First-principles data

Sn substituting for Al in Nb2AlC MAX phase (P63/mmc) (25% Sn) was studied in DFT-HSE06, where its electronic DOS in a window of about ±0.4 eV centered on the Fermi energy equals 0.329 states/eV per atom.

Within HSE03, Sn2Ti2TaSe10 (P3m1) is found to have an electronic DOS in a window of about ±0.4 eV centered on the Fermi energy of 0.231 states/eV per atom.

SnGe8C (Cm) was studied in DFT-PBEsol, where its electronic DOS in a window of about ±0.4 eV centered on the Fermi energy equals 0.142 states/eV per atom.

The neutral point defect Zn_i in Zn2RhLa6 (P-62m) (27-atom cell) was studied in r²SCAN+SOC, where its electronic DOS in a window of about ±0.4 eV centered on the Fermi energy equals 1.085 states/eV per atom.

Within DFT (LDA), the neutral point defect Ga_i in BiSn2Ga2 (I4/mmm) (25-atom cell) is found to have an electronic DOS in a window of about ±0.4 eV centered on the Fermi energy of 0.465 states/eV per atom.

Within DFT-PBEsol, Li substituting for Sc in rock-salt ScSe (Fm-3m) (1 in 16) is found to have an electronic DOS in a window of about ±0.4 eV centered on the Fermi energy of 0.556 states/eV per atom.

Within DFT-r2SCAN, a neutral Ta vacancy (5-fold site) in Ta2TiC2Si (I4mm) (30-atom cell) is found to have an electronic DOS in a window of about ±0.4 eV centered on the Fermi energy of 0.357 states/eV per atom.

Pd substituting for Ni in MgNiSn2 (Cmmm) (1 in 9) was studied in DFT-PBEsol, where its electronic DOS in a window of about ±0.4 eV centered on the Fermi energy equals 0.367 states/eV per atom.

Within DFT-r2SCAN, the point defect Ta_Nb in RuNbZrC (P-6m2) (1 in 8) is found to have an electronic DOS in a window of about ±0.4 eV centered on the Fermi energy of 0.593 states/eV per atom.

Within DFT-PBEsol, palladium (Cmcm) is found to have an electronic DOS in a window of about ±0.4 eV centered on the Fermi energy of 1.805 states/eV per atom.

Al3TaTi2 (Cmmm) was studied in r²SCAN+D3(BJ), where its electronic DOS in a window of about ±0.4 eV centered on the Fermi energy equals 0.609 states/eV per atom.

Within DFT-PBEsol, IrLa3 (Pnma) is found to have an electronic DOS in a window of about ±0.4 eV centered on the Fermi energy of 1.159 states/eV per atom.